We ran PBEsol on a substitutional germanium impurity at the indium site in InSn in Pm-3m, no. 221 (1-in-16 replacement) and found that its lattice parameter along the a axis is 3.722 Å, its average of the 8 shortest interatomic distances from the doping site is 3.039 Å and its atomic volume change ΔΩ/Ω_0 is -0.946 %.

We ran r2SCAN on ordered CsYHgSe1.5S1.5 in Cm, no. 8 (remark: doubtful) and found that its hole conductivity effective mass (directional harmonic mean) is 0.556 m_0.

We ran PBEsol on a substitutional titanium impurity at the scandium site in ScIn2AlO6 in R3, no. 146 (1-in-4 replacement) (remark: doubtful) and found that its total magnetization of the cell is 0.481 μB and its maximum site-projected spin moment is 0.323 μB.

When a neutral sulfur vacancy (site 1 of 5) in a sheet of ordered Sc2Se0.5S2.5 (30-site supercell) is calculated with HSE06 (remark: doubtful), the ionisation energy is 5.2 eV.